DFT results

r2SCAN+rVV10 with HSE06 band edges run on TiS2(0001) (P-3m1)/RbTbS2(0001) (R-3m) heterointerface (remark: 4f levels left out) finished: valence offset (film less substrate) = -0.24 eV, conduction offset (film less substrate) = -2.75 eV
r2SCAN+rVV10 with HSE06 band edges run on Ga2AsP(100) (P-4m2) [zincblende (110)]/InS(100) (Pnnm) heterointerface finished: valence offset (film less substrate) = 1.71 eV, conduction offset (film less substrate) = 1.58 eV
r2SCAN+rVV10 with HSE06 band edges run on Fm-3m CrN(100) on F-43m CdS(100) finished: valence offset (film less substrate) = 1.24 eV, conduction offset (film less substrate) = 0.75 eV
r2SCAN+rVV10 with HSE06 band edges run on F-43m GaSb(110) on C2/m AlNbO4(110) finished: valence offset (film less substrate) = 4.04 eV, conduction offset (film less substrate) = -0.46 eV
r2SCAN+rVV10 with HSE06 band edges run on Fm-3m Na2S(111) on R-3c AlF3(0001) finished: valence offset (film less substrate) = 5.88 eV, conduction offset (film less substrate) = -1.28 eV
r2SCAN+rVV10 with HSE06 band edges run on Si3N4(10-10) (P6_3/m)/BaMg2Sb2(10-11) (P-3m1) heterointerface finished: valence offset (film less substrate) = -2.35 eV, conduction offset (film less substrate) = 2.27 eV
r2SCAN+rVV10 with HSE06 band edges run on SnO(001) (P4/nmm)/TiO2(112) (I4_1/amd) heterointerface finished: valence offset (film less substrate) = 3.32 eV, conduction offset (film less substrate) = -0.03 eV
r2SCAN+rVV10 with HSE06 band edges run on SrTiO3(100) (Pm-3m)/MoS2(0001) (R3m) heterointerface finished: valence offset (film less substrate) = -1.18 eV, conduction offset (film less substrate) = 0.75 eV